DFT results

MgZnO2 in P3m1, SL with (m, n) = (4, 4) by PET-MAD-S 1.6 (machine-learned potential) → volume per atom 11.8 Å³ per atom
VTa2 in P-3m1, constrained to the VMo2 lattice by AM05 → N(E) within ~0.2 eV of EF 1.356 states/eV per atom, average Fermi velocity 3.466 10⁵ m/s
Ca2P in I4_1/amd by r2SCAN → N(E) within ~0.2 eV of EF 0.884 states/eV per atom, Drude plasma energy ħω_p averaged over directions 1.520 eV, ħω_p,ab 1.425 eV, c-axis unscreened plasma energy 1.696 eV, direction-averaged ρλ 36.45 10⁻¹⁶ Ω m², basal-plane resistivity scaling figure of merit (ρ0λ) 38.33 10⁻¹⁶ Ω m²
cubic boron monoarsenide, under uniaxial strain of +3% in the [001] direction, other dimensions fixed by PBEsol+D3 → lowest zone-centre optic mode frequency (negative when imaginary) 679.2 cm⁻¹